Calculated properties

r2SCAN+rVV10 run on rock-salt lead monosulfide, +1.5% strain applied along the [110] axis finished: theoretical min. direct gap = 0.580 eV [experiment: unstrained PbS (rocksalt, Fm-3m): smallest direct gap = 0.41 eV (300 K, direct)]
LDA (VWN) run on AsCdGaS (R3m, #160) finished: theoretical min. direct gap = 0.297 eV